First-principles data

* amorphous InGaZnO4 generated with a cooling rate of 270 K/ps, interstitial H (charge 0; as H on metal; nearest metals Zn at 1.8 Å, Zn at 2.0 Å, In at 2.3 Å, Ga at 2.7 Å and Ga at 3.1 Å): LAK on r²SCAN geometries (remark: not checked against measurements; a learned potential made the glass; this form is never the stable one in HSE06) overall ESR hyperfine broadening from In, Ga and H nuclei (standard deviation σ) 18.0 mT, square root of the second central moment of the full EPR spectrum due to In, Ga and H hyperfine interactions without the nucleus contributing most 12.5 mT, spin participation ratio (as a fraction of a cell of about 170 atoms) 0.043